Calculated properties

amorphous InGaZnO4, O atom (bonded to 1 In, 1 Ga and 1 Zn at 1.89 to 2.12 Å), defect-free, quenched sample 1; LAK on r2SCAN geometries (remark: such values missed their lab check; a learned potential made the glass); C_Q(¹⁷O): -2.99 MHz
alpha-quartz silica, diffusion of interstitial palladium, path: the lowest for long-range travel along one line, charge 0; DFT (r2SCAN) (remark: not checked against measurements); migration barrier Em: 0.06 eV